Computed values

Tb3Co2Ge3 (Cmcm) by r2SCAN, with independent particles → film's extinction coefficient k at 365 nm 2.22, film's refractive index n at 365 nm 2.68
cubic zirconium vanadate (No. 205) by r2SCAN+U with the gap of HSE06, with independent particles → film's extinction coefficient k at 365 nm 0.00, film's refractive index n at 365 nm 2.21
orthorhombic Mg3Zn2Ga3 (No. 47) by r2SCAN, with independent particles → film's extinction coefficient k at 365 nm 3.94, film's refractive index n at 365 nm 0.82
hexagonal Ni2Ga (No. 194) by r2SCAN, with independent particles → film's extinction coefficient k at 365 nm 1.83, film's refractive index n at 365 nm 2.32
RbGdSe2 (R-3m) by r2SCAN with the gap of HSE06, with independent particles → film's extinction coefficient k at 365 nm 0.36, film's refractive index n at 365 nm 3.10
Ti2SiN (P63/mmc) by r2SCAN, with independent particles → film's extinction coefficient k at 365 nm 2.73, film's refractive index n at 365 nm 2.29
orthorhombic Pd4Ag3 (No. 71) by r2SCAN, with independent particles → film's extinction coefficient k at 365 nm 2.50, film's refractive index n at 365 nm 1.77
monoclinic Rb2PaF7 (No. 15) by r2SCAN with the gap of HSE06, with independent particles → film's extinction coefficient k at 365 nm 0.00, film's refractive index n at 365 nm 1.59
orthorhombic SrAgGe2 (No. 62) by r2SCAN, with independent particles → film's extinction coefficient k at 365 nm 2.62, film's refractive index n at 365 nm 2.69
Y5SbSe4 (Immm) by r2SCAN+rVV10, with independent particles → film's extinction coefficient k at 365 nm 1.04, film's refractive index n at 365 nm 2.27
rhombohedral Sc3SiTe2 (No. 166) by r2SCAN, with independent particles → film's extinction coefficient k at 365 nm 1.65, film's refractive index n at 365 nm 2.78
MnTa4S8 (P63/mmc) by r2SCAN+rVV10, with independent particles → film's extinction coefficient k at 365 nm 1.19, film's refractive index n at 365 nm 3.19
Fe9ZnGe2 (I4/mmm) by r2SCAN, with independent particles → film's extinction coefficient k at 365 nm 2.75, film's refractive index n at 365 nm 2.07
hexagonal CaNb6Sn6 (No. 191) by r2SCAN+rVV10, with independent particles → film's extinction coefficient k at 365 nm 2.32, film's refractive index n at 365 nm 2.91
SnP (I4mm) by r2SCAN+rVV10, with independent particles → film's extinction coefficient k at 365 nm 3.77, film's refractive index n at 365 nm 2.54
Sr3Bi2V3O14 (P-1) by r2SCAN, with independent particles → film's extinction coefficient k at 365 nm 0.08, film's refractive index n at 365 nm 2.42